Simulation summary

At the GGA-PBEsol level, Zr2HfN3 (10-10) (space group P-3m1) (8.3 Å film) shows an electronic density of states near the Fermi level (within about 0.2 eV) of 0.483 states/eV per atom.
At the GGA-PBEsol level, Ni3Ge2 (11-20) (space group P-6m2) (3.9 Å film) shows an electronic density of states near the Fermi level (within about 0.2 eV) of 0.885 states/eV per atom.
At the r2SCAN meta-GGA level, TiHfSi4 (space group Amm2) shows an electronic density of states near the Fermi level (within about 0.2 eV) of 0.206 states/eV per atom.
According to GGA-PBE, α-thallium metal (11-20) (5.2 Å film) (remark: doubtful) has an electronic density of states near the Fermi level (within about 0.2 eV) of 0.702 states/eV per atom.
At the GGA-PBE level, the (001) surface of K2PdF4 (space group I4/mmm) (19.2 Å film) (remark: doubtful) shows an electronic density of states near the Fermi level (within about 0.2 eV) of 0.236 states/eV per atom.
At the GGA-PBE level, titanium monosilicide (010) (space group Cmmm) (8.3 Å film) shows an electronic density of states near the Fermi level (within about 0.2 eV) of 0.827 states/eV per atom.
According to GGA-PBEsol, Pt5PdGe3 (010) (space group Amm2) (11.6 Å film) has an electronic density of states near the Fermi level (within about 0.2 eV) of 0.332 states/eV per atom.
According to GGA-PBEsol, Ni2CoSi6 (11-20) (space group P-3m1) (7.5 Å film) (remark: doubtful) has an electronic density of states near the Fermi level (within about 0.2 eV) of 0.237 states/eV per atom.
At the WC level, the (010) surface of NbSb2 (space group C2/m) (3.6 Å film) shows an electronic density of states near the Fermi level (within about 0.2 eV) of 0.699 states/eV per atom.
According to GGA-PBE, WVGe2Si2 (space group Cmmm) has an electronic density of states near the Fermi level (within about 0.2 eV) of 0.355 states/eV per atom, an isotropic shear modulus μ (Hill approximation) of 141.0 GPa, a VRH-averaged elastic modulus E of 333.4 GPa, a Poisson's ratio (Hill) of 0.182, an aggregate compressional wave velocity V_P of 6.541 km/s and an aggregate shear-wave velocity V_S of 4.079 km/s.
At the GGA-PBEsol level, MoSi2-type AlAu2 (001) (4.4 Å film) (remark: doubtful) shows an electronic density of states near the Fermi level (within about 0.2 eV) of 0.369 states/eV per atom.
According to GGA-PBE, a (001) surface slab of Al2CuMg (about 14 Å thick, with Cd for the outermost Al) has an electronic density of states near the Fermi level (within about 0.2 eV) of 0.401 states/eV per atom.
At the GGA-PBE level, the (001) surface of pyrite-type NiS2 (space group Pa-3) (5.5 Å film) shows an electronic density of states near the Fermi level (within about 0.2 eV) of 0.591 states/eV per atom.
At the GGA-PBEsol level, TaWSi4 (space group Cmmm) shows an electronic density of states near the Fermi level (within about 0.2 eV) of 0.238 states/eV per atom.
According to GGA-PBEsol, body-centered tetragonal indium has an electronic density of states near the Fermi level (within about 0.2 eV) of 0.459 states/eV per atom and a Fermi-surface average of v_F of 14.37 10⁵ m/s.
According to r2SCAN meta-GGA, face-centered cubic ruthenium metal (001) (5.6 Å film) has an electronic density of states near the Fermi level (within about 0.2 eV) of 1.584 states/eV per atom.
At the GGA-PBEsol level, In2Sr (space group P6_3/mmc) shows an electronic density of states near the Fermi level (within about 0.2 eV) of 0.149 states/eV per atom.
At the GGA-PBE level, Co3Fe (110) (space group P4/mmm) (7.1 Å film) shows an electronic density of states near the Fermi level (within about 0.2 eV) of 1.231 states/eV per atom, a degree of spin polarisation around E_F of -72.00 % and a highest spin magnetic moment among all atomic sites of 2.984 μB.
At the DFT-LDA level, fcc elemental silver (111) (7.2 Å film) (remark: doubtful) shows an electronic density of states near the Fermi level (within about 0.2 eV) of 0.295 states/eV per atom.
At the WC level, a (110)-oriented surface of tetrataenite (FeNi) (10.5 Å film) shows an electronic density of states near the Fermi level (within about 0.2 eV) of 0.876 states/eV per atom and a highest spin magnetic moment among all atomic sites of 2.912 μB.
According to GGA-PBE, the (110) surface of Hf3TiC2N2 (space group P4mm) (11.4 Å film) has an electronic density of states near the Fermi level (within about 0.2 eV) of 0.227 states/eV per atom.
According to GGA-PBEsol, Hg2Rb (100) (space group Imma) (5.3 Å film) has an electronic density of states near the Fermi level (within about 0.2 eV) of 0.547 states/eV per atom.
At the GGA-PBE level, Nb2AsP (space group Imm2) (remark: doubtful) shows an electronic density of states near the Fermi level (within about 0.2 eV) of 0.176 states/eV per atom and a Fermi-surface average of v_F of 3.099 10⁵ m/s.
According to GGA-PBE, TiRu2Nb (110) (space group Fm-3m) (8.7 Å film) (remark: doubtful) has an electronic density of states near the Fermi level (within about 0.2 eV) of 0.717 states/eV per atom.